Simulation summary

Task: estimate the GGA-PBE result for trigonal Nb3VC2 [P3m1] (shear strain of +2.4% between the [0001] and [11-20] directions).
Answer: calculated band gap 0.0 eV

Task: estimate the r²SCAN result for MoNi [P4/mmm] (+0.8% biaxial strain in the (001) plane).
Answer: V/N 13 Å³ per atom

Q: What does GGA-PBE give for orthorhombic WVSi2 [Pmc2_1] (same cell size and shape as WTiSi2)?
A: The calculated band gap is 0.0 eV.

Task: estimate the EAM (force field) result for orthorhombic Fe3CoPt3Ni5 [Pmm2] (-0.75% biaxial strain parallel to (001)).
Answer: E(ε) − E(0) 0.553 meV atom⁻¹ and mean in-plane stress σ∥ (positive = tensile) -1.020 GPa

Q: What does GGA-PBEsol give for a sheet of TiSSe (remark: doubtful: it includes the strain energy of another functional's geometry)?
A: The E_f is -1.2 eV per atom.

Task: estimate the r²SCAN result for a sheet of V2S3Se (in-plane strain: +1%, biaxial).
Answer: magnetic moment per atom 0.3 μ_B/atom

Task: estimate the GGA-PBEsol result for rhombohedral MgZn4S4Se [R3m] (uniaxially strained by +0.75% along [1-100]).
Answer: average electron effective mass 0.16 m_0

Q: What does rigid-ion Morse (force field) give for monoclinic SnGeSi2O8 [Pm] (-1.5% biaxial strain parallel to (001))?
A: The E(ε) − E(0) is 6.077 meV atom⁻¹ and the mean in-plane stress σ∥ (positive = tensile) is -6.994 GPa.

Task: estimate the PW91 result for MnFeIn4O8 [F-43m] (+2% biaxial strain in the (001) plane, other dimensions held) (remark: not the ground state).
Answer: maximum local spin moment 4.602 μ_B

Q: What does PET-OMat-S (machine-learned potential) give for monoclinic PdCrO2 [C2/m] (remark: doubtful)?
A: The V/N is 12 Å³ per atom.

Q: What does DFT-LDA give for hcp Ca [P6_3/mmc]?
A: The average DOS within approximately ±0.2 eV of the Fermi level is 1.202 states/eV per atom, the ⟨vF⟩ is 2.941 10⁵ m/s and the energy relative to the I4/mmm phase is -12.50 meV atom⁻¹.

Task: estimate the GGA-PBE result for rhombohedral LaScY2O6 [R3].
Answer: mass per unit volume 5.166 g/cm³, mean NN distance 2.204 Å, unit cell dimension a 5.798 Å, unit-cell parameter c 15.16 Å and first-shell ⟨d⟩ at the Y site 2.276 Å

Task: estimate the GGA-PBE result for rhombohedral HfSn3S8 [R-3m].
Answer: lowest optical phonon frequency at Γ (imaginary shown as negative) 30.69 cm⁻¹

Task: estimate the GGA-PBEsol result for hexagonal KLiTe2 [P6_3/mmc].
Answer: V/N 34 Å³ per atom

Task: estimate the GGA-PBEsol result for HgZnO2 [P3m1].
Answer: E_f -0.8 eV per atom

Q: What does r²SCAN give for orthorhombic WMo [Cmmm] (+2% biaxial strain parallel to (100)) (remark: doubtful: it includes the strain energy of another functional's geometry)?
A: The E(ε) − E(0) is 7.949 meV atom⁻¹.

Q: What does GGA-PBE give for InNbC2 [P63mc] (-3% biaxial strain in the (0001) plane)?
A: The calculated Eg^dir is 1.390 eV.

Q: What does GGA-PBEsol give for cubic LiMg2Pt [Fm-3m] (+1% biaxial strain parallel to (001))?
A: The lowest optical phonon frequency at Γ (imaginary shown as negative) is 159.7 cm⁻¹.

Q: What does PBE+U give for tetragonal Sr5Cr3O10 [I4/mmm]?
A: The V/N is 14 Å³ per atom.

Task: estimate the RPBE result for trigonal MoSiC2 [P3m1].
Answer: average DOS within approximately ±0.2 eV of the Fermi level 0.439 states/eV per atom

Task: estimate the GGA-PBEsol result for rhombohedral YAlN2 [R-3m].
Answer: θD^el 646.1 K

Task: estimate the DFT-LDA result for a sheet of MoSe2.
Answer: mean NN distance 2.505 Å, separation of the outermost nuclei along the surface normal 3.321 Å, unit cell dimension a 3.249 Å and average nearest-neighbor distance at the 3-coordinate Se site 2.505 Å

Task: estimate the WC result for tetragonal Pd4SiGe3 [I4mm] (uniaxially strained by -1.6% along [100]).
Answer: V/N 15 Å³ per atom

Task: estimate the GFN1-xTB (tight binding) result for orthorhombic SnSi3C2Ge2 [Pmm2] (+0.8% biaxial strain parallel to (001)).
Answer: average DOS within approximately ±0.2 eV of the Fermi level 0.189 states/eV per atom, E(ε) − E(0) 1.039 meV atom⁻¹ and mean in-plane stress σ∥ (positive = tensile) 1.214 GPa